[HSE06] Lu2O3, (0001)-cut slab, about 12 Å thick: calculated direct gap E_g,dir = 5.482 eV
[LDA] ScAgBr4 (P2/m), sheet, 2 layers: calculated direct gap E_g,dir = 1.236 eV
[PBE+D3] Mg2N4SiSn (I-4), (100) surface plane, 9.5 Å film (remark: doubtful: the gap is so narrow that the bands may be crossed or inverted): calculated direct gap E_g,dir = 0.028 eV
[PBE+D3(BJ)] GeO4Si (Cmmm), (010) surface plane, 6.1 Å film: calculated direct gap E_g,dir = 2.551 eV